First-principles data

formula & space group & system & functional & result \\
\hline
Ti3Co2Ga & P4/mmm & - & MS-B86bl & calculated Eg 0.00 eV \\
SnSe2O6 & No. 14 & - & r²SCAN & static εr 8.8 \\
Cd4ZnHgSe6 & P1 & - & GW (G₀W₀@r²SCAN) & calculated Eg 1.16 eV \\
Be2Hg2STe3 & No. 25 & - & evGW0@r²SCAN & calculated Eg 1.14 eV \\
CdMg2S2Se & No. 160 & at p = 4 GPa & OFR2 & calculated lowest direct band-gap energy E_dir 1.957 eV \\
Al2BiSbTe4 & P2/m & at 2 GPa & PBEsol & volume per atom 26.2 Å³/atom \\
AgSc2AsSe2 & I-4m2 & +2% uniaxial strain along [100] & r²SCAN & lattice constant c 17.57 Å; crystal density 4.286 g/cm3; mean nearest-neighbour (NN) spacing 2.601 Å; minimum distance from As to its nearest neighbors 2.637 Å; longest As bond length in the first coordination shell 2.643 Å; average transverse strain -0.915 % \\
BeHg3S4 & No. 121 & - & HSE06 & calculated lowest direct band-gap energy E_dir 1.387 eV \\